hexagonal LiNi<sub>3</sub>Sn<sub>2</sub> (space group P6/mmm) by DFT-r2SCAN -> formation energy -0.15 eV/atom
Ir6GeP2 (space group Immm) by DFT-r2SCAN -> width of the hyperbolic energy window 0.00 eV, chroma √(a*² + b*²) 13, lightness index L* 68, red–green coordinate a* 11, CIELAB b* -6, solar absorptance of a flat surface 31 %
orthorhombic Ge<sub>4</sub>Ir<sub>6</sub>As<sub>4</sub>S<sub>9</sub> (space group Cmc2<sub>1</sub>) by DFT-HSE06 -> theoretical band gap 1.94 eV
cubic BaSn<sub>3</sub>Sb<sub>4</sub> (space group Pm-3m), wavelength: 800, thickness: 10 by DFT-PBEsol -> chroma √(a*² + b*²) 3, solar absorptance of a flat surface 18 %, daylight transmittance at a film thickness of 10 nm 25 %, width of the hyperbolic energy window 0.00 eV, variation of reflectance R with polarisation at 800 nm 0 points
Na2AgBi (space group P63/mmc) by r2SCAN+rVV10 -> volumetric mass density 5.69 g/cm3, decomposition energy (negative if stable) 39 meV per atom, E<sub>coh</sub> 2.30 eV/atom, N(E<sub>F</sub>) 0.02 per eV per atom
HfZrAu (space group I4mm) by DFT-PBEsol -> electron-phonon resistivity at 300 K 28.7 μΩ-cm
cubic PdCuAl<sub>2</sub> (space group Fm-3m) by DFT-r2SCAN -> current spin polarization P (majority minus minority) 0.0 %, lowest intraband plasma frequency over all polarization directions 7.64 eV, highest Drude plasma frequency along any direction 7.64 eV, electron mean free path–resistivity product λρ_0 10.4 10⁻¹⁶ Ω m², resistivity × electron MFP, best axis 10.4 10⁻¹⁶ Ω m², ρλ along the worst axis 10.4 10⁻¹⁶ Ω m²
monoclinic Na<sub>5</sub>BiO<sub>5</sub> (space group C2/m) by DFT-r2SCAN -> magnetic moment per atom 0.00 μ_B/atom
cubic Li<sub>2</sub>TbTl (space group Fm-3m), temperature: 300 by scattering in proportion to the density of states in r2SCAN with spin-orbit coupling -> undoped Seebeck coefficient at 300 K (scattering rate proportional to the DOS) 11 μV K⁻¹
tetragonal Ba<sub>9</sub>H<sub>4</sub>F<sub>14</sub> (space group I4mm) by DFT-r2SCAN -> formation energy -3.39 eV/atom
cubic Cs<sub>2</sub>GeBr<sub>6</sub> (space group Fm-3m) by r2SCAN+rVV10 -> magnetic moment per atom 0.00 μ_B/atom
AgP8I (space group Pc) by DFT-r2SCAN -> energy separation between the highest and second-highest valence bands at the VBM k-point 0.61 eV, minimum energy separation to the next conduction band for states near the CBM 0.22 eV, minimum splitting between the top two valence bands near the VBM 0.50 eV, abs(E<sub>c</sub>↑ − E<sub>c</sub>↓) 0.00 eV, abs(E<sub>v</sub>↑ − E<sub>v</sub>↓) 0.00 eV, larger of the average electron and hole effective masses 0.39 mₑ
orthorhombic Ba<sub>6</sub>Bi<sub>5</sub>Sb<sub>4</sub> (space group Immm) by r2SCAN+rVV10 -> magnetic moment per atom 0.00 μ_B/atom
cubic YbNiH<sub>3</sub> (space group Pm-3m) by DFT-r2SCAN -> volumetric mass density 9.20 g/cm3, decomposition energy (negative if stable) 13 meV per atom, E<sub>coh</sub> 3.28 eV/atom, N(E<sub>F</sub>) 0.43 per eV per atom
monoclinic MoO<sub>2</sub>Br<sub>2</sub> (space group Cc) by r2SCAN+D4 (remark: without LO-TO splitting) -> highest Γ-point phonon frequency 944 cm-1
zinc-blende BP (space group F-43m) by DFT-HSE06 -> theoretical band gap 1.95 eV [observed: band gap 2.0 eV (adamantine, 300 K)]
Zr2Ge2SbTe (space group P4mm) by anisotropic Eliashberg theory in PBEsol -> T<sub>c</sub> (aniso. Eliashberg) 0.0 K
NaBa(N3)2F (space group I4/mcm) by r2SCAN+rVV10 -> theoretical minimum direct energy gap 4.30 eV
YCo2Si2 (space group I4/mmm) by DFT-r2SCAN -> magnetic moment per atom 0.00 μ_B/atom
monoclinic Hg<sub>3</sub>ZrSe<sub>2</sub>Cl<sub>6</sub> (space group P2<sub>1</sub>/c) by HSE06+D3 -> formation energy -1.21 eV/atom
tetragonal Hf<sub>2</sub>Nb<sub>4</sub>Ag (space group I4/mmm) by PBEsol with the coupling to phonons -> electronic specific heat coefficient γ 34.62 mJ/(mol K²)
trigonal Y<sub>3</sub>As<sub>2</sub>Te (space group P-3m1) by r2SCAN+rVV10 -> volumetric mass density 5.81 g/cm3, decomposition energy (negative if stable) 1 meV per atom, E<sub>coh</sub> 5.42 eV/atom, N(E<sub>F</sub>) 0.23 per eV per atom
hexagonal LuAl<sub>3</sub>C<sub>3</sub> (space group P6<sub>3</sub>/mmc) by r2SCAN+rVV10 -> theoretical band gap 0.25 eV
C3N4 (space group I-42m) by DFT-r2SCAN -> high-frequency relative permittivity 5.08, lowest optical phonon frequency ω<sub>opt</sub>(Γ) 658 cm-1, wavenumber of the highest vibrational mode at the Brillouin zone center with TO–LO splitting 1308 cm-1, mean wavenumber of the polar vibrational modes 982 cm-1